According to r²SCAN ΔSCF on r²SCAN+rVV10 geometries, a Hf atom (in C7H11HfN; bonded to N and 5 C, and to 3 O of the surface) of the adsorbed product of the step O-H* + O-Hf(C5H5)(NMe2)2* → (O)2Hf(C5H5)(NMe2)* + HNMe2 (earlier: HfCp(NMe2)3 binds at O-H and loses NMe2 as HNMe2) on (001)-oriented monoclinic HfO$_{2}$ after surface hydroxylation (7.6 × 10¹⁴ OH/cm² in bridging sites) (areal coverage of 0.95 per square nanometer) (remark: its lab check passed, but had no case like this; its calibration, in a metal, may not carry over; the product may have lower forms; less sure for a transition metal in a compound) has a binding energy E$_{b}$ of the hafnium 4f7/2 level with respect to the vacuum level of the surface without adsorbates (calibrated to one measured line) of 21.37 eV.
According to r²SCAN ΔSCF on r²SCAN+rVV10 geometries, a Hf atom (in Cl2Hf; bonded to 2 Cl, and to 2 O of the surface) of the adsorbed product of the step O-HfCl3* + H → O-HfCl2* + HCl (earlier: HfCl4 binds at O-H and loses Cl as HCl) on α-cristobalite SiO2(101) with 4.9 single silanols per nm² (coverage 0.61 per nm²) (remark: its lab check passed, but had no case like this; its calibration, in a metal, may not carry over; the product may have lower forms; about the mean of a spin-split line; less sure for a transition metal in a compound) has a binding energy E$_{b}$ of the hafnium 4f7/2 level with respect to the vacuum level of the surface without adsorbates (calibrated to one measured line) of 22.22 eV.